DFT results

Crystal; Symmetry; System; Method; Remark; Result
BaSnPCl; R3m; -; PBE; doubtful: it includes the strain energy of another functional's geometry; formation energy -1.2 eV per atom
YSc2InN4; Pmm2; -; rSCAN; -; electron effective mass 0.31 electron masses
YLuAl2O6; P-3m1; -0.8% biaxial strain in the (10-10) plane; PBE; -; volume 12 Å³ per atom
V; Im-3m; -; WC; -; "density of states within about 0.2 eV of the Fermi level 1.718 states/eV per atom; mean Fermi velocity 4.088 10⁵ m/s"
TiV3O6; R3; ε_biax = +0.5% in the (0001) plane; r2SCAN; -; "density of states at the Fermi level 0.658 states/eV per atom; spin polarisation near the Fermi level 0.43 %; largest spin moment on one atom 1.555 μB"
TaNbN2; P-6m2; ε_biax = +2% in the (11-20) plane; PBE; -; "lattice constant a 3.012 Å; lattice constant c 5.710 Å; density 11.36 g/cm³; mean distance to the nearest neighbour 2.228 Å; shortest distance from N to its first shell of neighbours 2.225 Å; longest distance from N to its first shell of neighbours 2.263 Å"
CaPTe3; R-3; -; LDA; doubtful: it includes the strain energy of another functional's geometry; formation energy -0.6 eV per atom
HfGeO4; P21/c; -; MACE-MPA-0 (machine-learned potential); -; formation energy -2.7 eV per atom
Ga3P2As; P3m1; -; PET-OMAD-S (machine-learned potential); -; bulk modulus 73 GPa
ZnAuCu; Imma; -; LDA; -; volume 15 Å³ per atom
CoMn2O4; Fd-3m; -; RPBE; "not the ground state; doubtful: it includes the strain energy of another functional's geometry"; formation energy -1.2 eV per atom
Gd3CeO4; Amm2; under 15 GPa pressure; HSEsol; -; magnetic moment 3.2 μB per atom